Computed values

otherwise H-saturated Ge(110) surface, band of the antisymmetric Ge-H stretch of GeH3 bonded to Ge (2 modes per cell) at the reacting site before the step GeH3* → GeH* + H2(g) (at two bonded surface atoms (Ge-GeH3 and Ge-H)), cell covering 1.4 square nanometres by PBEsol -> average length of the stretching bonds 1.537 Å
(001) face of silicon (2×1 structure, rest of the surface covered with H), band of the antisymmetric Si-H stretch of SiH3 bonded to Ge (2 modes per cell) at the reacting site after the step SiH4(g) → SiH3* + H* (at the two atoms of one dimer (bare Si and bare Ge)), cell covering 2.4 square nanometres by PBEsol (remark: the product may have lower forms) -> average length of the stretching bonds 1.499 Å
hydroxylated α-cristobalite SiO₂(101) (single silanols, 4.9 OH/nm²), band of the O-H stretch of weakly hydrogen-bonded OH bonded to Si (one mode per cell) at the reacting site before the step O-H* + Hf(MeCp)2Me(OMe) → O-Hf(MeCp)2(OMe)* + CH4, cell covering 1.6 square nanometres by r2SCAN+rVV10 -> average length of the stretching bonds 0.968 Å, axial component of the bond's Cartesian interatomic force constant 47.1 eV/Å², hydrogen-bonding distance r(H···O) 2.30 Å
NH₂/NH-terminated β-Si₃N₄(0001) (6.0 NH₂ nm⁻², 6.0 NH nm⁻²), band of the symmetric N-H stretch of NH2 bonded to Si (one mode per cell) at the reacting site after the step Mo(CO)6 → Mo(CO)5* + CO, cell covering 1.5 square nanometres by rev-vdW-DF2 (remark: the product may have lower forms) -> average length of the stretching bonds 1.023 Å
hydroxylated m-HfO₂(-111) with 2.3 terminal and 2.3 bridging OH groups per nm², band of the O-H stretch of hydrogen-bonded OH bonded to two Hf (2 modes per cell) at the reacting site before the step O-H* + SiMe3(NMe2) → O-SiMe3* + HNMe2, cell covering 1.3 square nanometres by r2SCAN+rVV10 -> average length of the stretching bonds 0.997 Å, axial component of the bond's Cartesian interatomic force constant 34.0 eV/Å², hydrogen-bonding distance r(H···O) 1.73 Å